Computed values

CuAu-ordered Ga0.5Al0.5N by r²SCAN (remark: doubtful: it includes the strain energy of another functional's geometry) -> relative energy E_rel (reference: Pmn21 structure) 11.82 meV/atom